Computed values

| formula | symmetry | system | lab value | theory | remark | E_f [eV atom⁻¹] |
|---|---|---|---|---|---|---|
| MgCd₃SeTe₃ | R3m, #160 | - | - | DFT-r2SCAN | - | -0.75 |
| silver antimony telluride (AgSbTe₂) | Amm2, #38 | - | AgSbTe2 (Fm-3m): formation enthalpy -44.5 kJ/mol (298 K, EMF) | mBEEF | - | -0.03 |
| Bi₈TeSe₃O₂ | Pm, #6 | - | - | SevenNet-0 (machine-learned potential) | doubtful: it includes the strain energy of another functional's geometry | -0.37 |
| WFeB₂ | Pnma, #62 | - | - | mBEEF | doubtful: it includes the strain energy of another functional's geometry | -0.14 |
| MgTiO3 | R-3 | R-3 order with 62% unlike pairs | MgTiO3 (geikielite, rhombohedral, R-3): formation enthalpy -1573 kJ/mol (298 K) | rSCAN | doubtful: it includes the strain energy of another functional's geometry | -3.20 |
| TaAu₃ | Pm3̄m, #221 | - | - | MS2 | - | 0.28 |
| Pb₄SnSe₂Te₃ | Imm2, #44 | - | - | DFT-PBEsol | - | -0.40 |
| Sr2Au4AgSn3 | P-4m2 | - | - | DFT-r2SCAN | - | -0.56 |
| La₈O₈Te₃S | P4/mmm, #123 | - | - | DFT-PBEsol | - | -3.09 |
| TaNbW2 | Fm-3m | - | - | vdW-DF2 | - | -0.08 |
| BaSr₂MgTe₄ | P2/m, #10 | - | - | WC | - | -1.54 |
| Pb₅SnZnS₇ | R3m, #160 | - | - | DFT-r2SCAN | - | -0.59 |
| sillimanite (Al2SiO5) | Pnma | - | formation enthalpy -2587.8 kJ/mol, or -3.3525 eV/atom (sillimanite, 298 K) | DFT-r2SCAN | - | -3.26 |
| Mo₂IrO₆ | P3̄m1, #164 | - | - | rMS-RPBEl | not the ground state | -1.01 |
| AgAuZnGeTe₄ | I4̄, #82 | - | - | DFT (LDA) | doubtful: it includes the strain energy of another functional's geometry | 0.06 |
| BaPb₂ | P6/mmm, #191 | - | - | OFR2 | - | -0.49 |